Calculated properties

Formula	Symmetry	Functional	Result
CaOHCl	P63mc, #186	r2SCAN	electron density of states mass 0.43 m_e; effective density of conduction states at 300 K 7e+18 per cm³; distance to the next conduction band 0.70 eV; hole mass 3.1 m_e; hole density of states mass 5.2 m_e; effective density of valence states at 300 K 3e+20 per cm³
C12H12Cl2GaN	P21, #4	r²SCAN+rVV10	energy above hull 158 meV/atom; cohesive energy 4.85 eV/atom; density 1.68 g/cm³
CmS2Br2	C2/m, #12	r²SCAN+rVV10	mean electron mass 10.00 electron masses
BaCuP2O7	P-1	r2SCAN	mean Bader basin volume (Ba) 23.6 Å³; mean Bader basin volume (Cu) 10.3 Å³; mean Bader basin volume (P) 2.8 Å³; mean Bader basin volume (O) 14.7 Å³